Compound, Space group, Case, Functional, Remark, Result
a-InZnO (In:Zn = 1:3), -, "O atom (bonded to 1 In and 3 Zn; 3.40 Å from the defect) at an O vacancy holding one H (charge +1; as H on metal; the missing O was bonded to 1 In and 3 Zn; nearest metals Zn at 1.9 Å, Zn at 2.0 Å, In at 2.3 Å, Zn at 2.4 Å and Zn at 3.1 Å)", LAK on r²SCAN geometries, such values missed their lab check; a learned potential made the glass, electric quadrupole coupling constant C_Q of the O-17 nucleus 2.91 MHz
AsGa, #216, "constant hydrostatic P = 8 GPa, tension ∥ [100], other σ_ij relaxed, σ and ε referenced to the state under P alone", HSE06 on r²SCAN geometries, not checked against measurements; in r2SCAN an instability sets in before the peak, "ideal strength in tension, estimated at the strain where the r2SCAN stress peaks 25.7 GPa"
"Mo(110), with half a layer of O in threefold hollows (2×1)", -, "N atom (in C2H8NSi; bonded to 2 C and Si, and to Mo of the surface) of reacted SiH3(NMe2) (split into C2H8NSi (on Mo and O) and H (on Mo)), coverage 0.89 per nm²", PBEsol ΔSCF on r²SCAN+rVV10 geometries, not checked against measurements; other products may be lower, "core-level N 1s binding-energy shift (relative to N bonded to 2 C and Si in gaseous SiH3(NMe2), after adding the adsorbate-free surface's work function) 0.00 eV"
Ag3Sn, #59, "shear displacement by [010] across the (201) plane, glide-plane interlayer distance 1.70 Å, b the shortest and a the longest cell axis", r²SCAN, -, magnitude of the slip displacement vector 4.806 Å
amorphous InGaZnO4 with a low mass density of 4.75 g cm⁻³, -, "O atom (bonded to 1 In, 1 Ga and 1 Zn; 2.45 Å from the defect) at interstitial H (charge -1; as H on metal; nearest metals Ga at 1.6 Å, In at 2.3 Å, Zn at 2.7 Å, Ga at 3.0 Å and Ga at 3.0 Å)", r²SCAN, "not checked against measurements; a learned potential made the glass; usually not the lowest form at this charge; includes a lasting rearrangement of the glass; without the cell's charged background, about 0.2 eV higher per unit of positive charge; with the core hole its sign may differ", initial-state contribution to the O 1s binding energy shift from the average over O atoms in the defect-free film -0.04 eV; initial-state O 1s core-level binding energy shift relative to the same atom in the defect-free structure -0.06 eV
Ta, Im-3m, "Ge on Ta's site at the 1/2⟨111⟩ edge dislocation, Burgers vector 1/2⟨111⟩, line along ⟨112⟩, glide plane (110), one defect per 8.0 Å of line", r²SCAN on PBEsol geometries, this method missed its lab check, dislocation binding energy E_b (E_b > 0 means attraction) 0.82 eV
cubic In2O3, -, "Si incorporated on the In sublattice, energetically preferred configuration in each charge state", HSE06, not checked against measurements, "ΔV_rel (q = +1, E_F = E_V) -15.8 Å³; V_rel (q = +1, E_F = CBM) -9.8 Å³; sensitivity of the defect formation energy to biaxial tensile strain in the (001) plane, charge state +1, electron chemical potential at the VBM 173 meV/%; strain derivative of the defect formation energy for uniaxial stress along [110] (tensile strain positive), charge state +1, E_F at the VBM, minimum over defect orientations 36 meV/%; max. dE_f/dε over orientations (uniaxial stress ∥ [110], tensile ε > 0, q = +1, E_F = E_VBM) 81 meV/%"
Ru(0001)-(2×2) with 0.25 ML of O in hcp sites, -, "O atom (in C9H9O3Ru; bonded to C) of the adsorbed product of the step Ru(dmbd)(CO)3 → C9H9O3Ru* + H* (Ru(dmbd)(CO)3 dissociates at a C-H bond of one of the diene's methyls; dmbd = 2,3-dimethylbutadiene), adsorption density 0.99 nm⁻²", PBEsol ΔSCF on r²SCAN+rVV10 geometries, not checked against measurements; the product may have lower forms, "shift in oxygen 1s binding energy, after addition of the substrate's work function before adsorption, from that of oxygen bonded to carbon in Ru(dmbd)(CO)3 vapour -0.74 eV"